crystal & space group & system & functional & result & observed \\
\hline
CeC$_2$ & - & slab model of the (110) surface, with a thickness of about 10 Å & PBEsol & a-axis lattice constant 5.241 Å; cell length b 6.252 Å; average nearest-neighbor distance ⟨d$_{NN}$⟩ 1.700 Å; thickness excluding van der Waals radii 7.930 Å & - \\
Ti3Ta2Al2C3 & R-3m & - & r2SCAN & a-axis lattice constant 3.071 Å; unit-cell parameter c 48.87 Å & - \\
B20 CoSi & P2$_1$3 & hafnium dopant on a cobalt site (Hf$_{Co}$), doped with 25% hafnium & r2SCAN & a-axis lattice constant 4.665 Å; average distance from the dopant site to its 13 nearest neighbors 2.724 Å; relative variation of the volume per atom 20.03 % & - \\
orthorhombic MgY$_2$O$_4$ & Imma & strontium dopant on an yttrium site (Sr$_{Y}$) (6-fold site), substituted fraction x = 1/8 & PBEsol & a-axis lattice constant 6.599 Å; cell length b 6.707 Å; unit-cell parameter c 8.889 Å; average distance from the dopant site to its 6 nearest neighbors 2.405 Å; relative variation of the volume per atom 1.661 % & - \\
tetragonal PbTiO$_3$ & - & phosphorus dopant on a lead site (P$_{Pb}$), substituted fraction x = 1/8 & r2SCAN & a-axis lattice constant 3.876 Å; unit-cell parameter c 4.293 Å; average distance from the dopant site to its 8 nearest neighbors 2.415 Å; relative variation of the volume per atom -2.619 % & - \\
Pd6AuCu2Sn3 & Pmmm & Ga substituting for Cu, 25% Ga & r2SCAN & a-axis lattice constant 3.627 Å; cell length b 4.168 Å; unit-cell parameter c 12.77 Å; average distance from the dopant site to its 12 nearest neighbors 2.825 Å; relative variation of the volume per atom 1.498 % & - \\
BaH2O7Cl2 & C2/c & Br substituting for Cl, 1 in 4 & HSE06 & a-axis lattice constant 12.78 Å; cell length b 8.029 Å; unit-cell parameter c 8.979 Å; average distance from the dopant site to its 3 nearest neighbors 1.645 Å; relative variation of the volume per atom 1.370 % & - \\
hexagonal Cs$_2$NaGaF$_6$ & - & - & HSE06 & a-axis lattice constant 6.287 Å; unit-cell parameter c 30.51 Å & a = 6.22, c = 30.19 Å (12L elpasolite, Cs2NaCrF6 type) \\